formula & symmetry & theory & heat of formation [eV atom⁻¹] \\
\hline
ZnGa₂S₂Se₂ & Cmm2, #35 & SevenNet-0+D3(BJ) (machine-learned potential) & -0.73 \\
HgMnS₂ & Cm, #8 & AM05 & -0.33 \\